Calculated properties

When a neutral Sc-on-Rh antisite in ScRhCu4 [F-43m] (24-atom cell) is calculated with MS-B86bl, the DOS within ~0.4 eV of E_F is 0.613 states/eV per atom.
We ran PBEsol on Mo on the W site in cubic TiTa6W [Pm-3, no. 200] (1-in-4 replacement) and found that its DOS within ~0.4 eV of E_F is 1.038 states/eV per atom.
We ran v2-sregTM on orthorhombic RhPd2Pt6 [Immm, no. 71] and found that its DOS within ~0.4 eV of E_F is 1.615 states/eV per atom.
When trigonal Zr8Al4CN3 [P-3m1, no. 164] is calculated with SG4, the DOS within ~0.4 eV of E_F is 0.380 states/eV per atom.
We ran vdW-DF3-opt1 on hexagonal Ti6CoGa2 [P-62m, no. 189] and found that its DOS within ~0.4 eV of E_F is 1.223 states/eV per atom.
When Os on the Fe site in tetragonal ScFeAl5 [P4/mmm, no. 123] (1-in-4 replacement) is calculated with WC, the DOS within ~0.4 eV of E_F is 0.415 states/eV per atom.
We ran vdW-DF-cx on triclinic Sr3Zn8Ga3 [P-1, no. 2] and found that its DOS within ~0.4 eV of E_F is 0.415 states/eV per atom.
We ran r²SCAN on L21 MnCo2Al and found that its DOS within ~0.4 eV of E_F is 0.738 states/eV per atom, its spin polarization near the Fermi level is 24.80 % and its maximum atom-resolved spin moment is 2.946 μ_B.
We ran PBEsol on a neutral Co-on-Al antisite defect (12-fold site) in tetragonal HfCoAl5 [P4/mmm, no. 123] (28 atoms/cell) and found that its DOS within ~0.4 eV of E_F is 0.352 states/eV per atom.
When Cd on the Ca site in tetragonal BaCaFe2O6 [P4/mmm, no. 123] (1-in-4 replacement) is calculated with r²SCAN, the DOS within ~0.4 eV of E_F is 0.171 states/eV per atom, the spin polarization near the Fermi level is 18.32 %, the total spin moment m_s of the cell is 31.56 μ_B and the maximum atom-resolved spin moment is 3.277 μ_B.
When InAg [Pmma] is calculated with vdW-DF-cx, the DOS within ~0.4 eV of E_F is 0.291 states/eV per atom.
When Pt substituting for Cu in TiNiCuZn [F-43m] (1 in 8) is calculated with PBEsol, the DOS within ~0.4 eV of E_F is 0.660 states/eV per atom.
When monoclinic Sr5Ga2 [C2/c, no. 15] is calculated with BEEF-vdW, the DOS within ~0.4 eV of E_F is 1.070 states/eV per atom.
When Co2PtAl4 [C2/m] is calculated with LDA, the DOS within ~0.4 eV of E_F is 0.412 states/eV per atom.
We ran PBEsol on Au on the Pd site (site 2 of 2) in orthorhombic CaPd6In6 [Immm, no. 71] (doped with 16.7% gold) and found that its DOS within ~0.4 eV of E_F is 0.483 states/eV per atom.
When a neutral W-on-Se antisite defect (site 3 of 3) in monoclinic W3VS5Se3 [Pm, no. 6] (24 atoms/cell) is calculated with GFN1-xTB (tight binding) (remark: doubtful: it relaxed to a cell whose proportions differ from the given one's by over 8%), the DOS within ~0.4 eV of E_F is 0.376 states/eV per atom.
We ran HSE03 on triclinic Ti2FeIn [P-1, no. 2] and found that its DOS within ~0.4 eV of E_F is 0.527 states/eV per atom.
We ran v2-sregTM on rock-salt VN and found that its DOS within ~0.4 eV of E_F is 0.834 states/eV per atom.
We ran r²SCAN on In substituting for Ga in GaSn2Sb [I-42d] (1 in 8) and found that its DOS within ~0.4 eV of E_F is 0.069 states/eV per atom.
We ran PBEsol on Y3ScTe8 [C2] and found that its DOS within ~0.4 eV of E_F is 0.381 states/eV per atom and its energy of mixing ΔE_mix (reference states: ScTe2 and YTe2, both in space group Immm) is 7.325 meV per atom.
When cubic Ba2MgSbO6 [Fm-3m, no. 225] is calculated with PBEsol, the DOS within ~0.4 eV of E_F is 0.662 states/eV per atom.
We ran vdW-DF2 on Cd on the Al site in monoclinic In3Al2P5 [C2/m, no. 12] (1-in-6 replacement) and found that its DOS within ~0.4 eV of E_F is 0.469 states/eV per atom.
We ran HISS on a neutral Sc monovacancy in cubic YScPd2 [Fm-3m, no. 225] (32 atoms/cell) and found that its DOS within ~0.4 eV of E_F is 0.489 states/eV per atom.
When tetragonal YRe4Si2 [P4_2/mnm, no. 136] is calculated with rev-vdW-DF2, the DOS within ~0.4 eV of E_F is 0.475 states/eV per atom.
When Ni on the Pt site in A15 Nb3Pt (doped with 25% nickel) is calculated with r²SCAN (remark: doubtful: the average over energy may be far from the value at the Fermi level itself, and can even change the other way), the DOS within ~0.4 eV of E_F is 1.022 states/eV per atom.
When Zr on the Ta site in trigonal K3ScTa2O9 [P-3m1, no. 164] (1-in-6 replacement) is calculated with r²SCAN, the DOS within ~0.4 eV of E_F is 0.625 states/eV per atom.
When the neutral N self-interstitial in tetragonal Sc2ZrGaN [P4/mmm, no. 123] (40 atoms/cell) is calculated with HSE06, the DOS within ~0.4 eV of E_F is 0.388 states/eV per atom.
We ran LDA on Co on the Ir site in orthorhombic Y3Ir2Pd [Cmmm, no. 65] (doped with 12.5% cobalt) and found that its DOS within ~0.4 eV of E_F is 0.517 states/eV per atom, its spin polarization near the Fermi level is -2.62 %, its total spin moment m_s of the cell is 0.298 μ_B and its maximum atom-resolved spin moment is 0.377 μ_B.
We ran r²SCAN+rVV10+SOC on rhombohedral Zr3TaS8 [R-3m, no. 166] and found that its DOS within ~0.4 eV of E_F is 0.321 states/eV per atom.
When N on the C site in hexagonal Mn4AlC2As [P-6m2, no. 187] (1-in-8 replacement) is calculated with r²SCAN, the DOS within ~0.4 eV of E_F is 0.430 states/eV per atom, the spin polarization near the Fermi level is -19.74 %, the total spin moment m_s of the cell is 33.71 μ_B and the maximum atom-resolved spin moment is 2.350 μ_B.
When rhombohedral WS2 [R-3m, no. 166] is calculated with GFN1-xTB (tight binding), the DOS within ~0.4 eV of E_F is 0.429 states/eV per atom.
When Ge on the C site in hexagonal Zr4RuAlC2 [P-6m2, no. 187] (1-in-8 replacement) is calculated with PBEsol, the DOS within ~0.4 eV of E_F is 0.575 states/eV per atom.